Compound; Case; Method; Remark; Work function [eV]
WHfSe₄; two-dimensional structure; GGA-PBE; doubtful; 4.96
NbCrSe₄; two-dimensional structure, strained +1.2% along both in-plane axes; revPBE; doubtful; 5.52
nickel(II) telluride; two-dimensional structure, strained +3.6% along both in-plane axes; GGA-PBE; -; 4.43
TiSnTaSe6; sheet, on the lattice of TiSnTaS6; DFT-LDA; doubtful; 5.08
SnZrS₂Se₂; two-dimensional structure, strained -1.2% along both in-plane axes; WC; -; 5.92
ZrHfSe₂Te₂; two-dimensional structure; DFT-LDA; -; 5.06
Ti₂Cl₃Br₃; two-dimensional structure; DFT-LDA; doubtful; 5.23
AlVSe4; sheet, -0.75% biaxial strain in its plane; GGA-PBE; -; 5.49
TaZrHfSe₆; two-dimensional structure; SCAN; -; 5.05
TaWMoS6; sheet, +1.2% biaxial strain in its plane; GGA-PBEsol; -; 5.80
hafnium diselenide; two-dimensional structure, with the lattice vectors of HfS₂; GGA-PBEsol; -; 5.12
FeBr2; sheet, +3% biaxial strain in its plane; GGA-PBEsol; -; 5.23
ZrMoS₄; two-dimensional structure; GGA-PBE; -; 5.62
Nb₂CrS₆; two-dimensional structure; GGA-PBEsol; -; 5.77
FeSe; sheet, +3% biaxial strain in its plane; r²SCAN; doubtful; 4.60
iron thiogallate; two-dimensional structure, strained +2.25% along both in-plane axes; GGA-PBEsol; -; 4.42
Mo3ReS8; sheet, +2% biaxial strain in its plane; GGA-PBE; -; 4.43
CoNbTe₂; two-dimensional structure; r²SCAN; -; 4.56
carbon; two-dimensional structure, uniaxial ε = -1.5% along the shortest lattice translation; GGA-PBE; doubtful; 4.18
yttrium monochloride; two-dimensional structure; GGA-PBE; -; 4.86
arsenic; two-dimensional structure, strained +1% along both in-plane axes; DFT-LDA; doubtful; 4.19
ZrSnSe₂Te₂; two-dimensional structure, strained -1.2% along both in-plane axes; MS2; -; 5.51
Ga₃Sb₂N; two-dimensional structure; DFT-LDA; doubtful; 4.63
MnPTe₃; two-dimensional structure; GGA-PBE; -; 4.48